Computed values

## CuAu-I ordered In0.5Ga0.5As, Sn–vacancy defect pair (Sn_In–Va_Ga), In and Ga in alternate (001) planes (the real alloy is mostly random), charge -2, atom: As with 1 Ga at 2.42 Å and 2 In at 2.60 Å, 2.2 Å from the defect
PBEsol ΔSCF on r2SCAN geometries results
remark: such values missed their lab check; one k-point can split like atoms by about 0.3 eV
core-level As 3d binding-energy shift (relative to the perfect crystal): -0.91 eV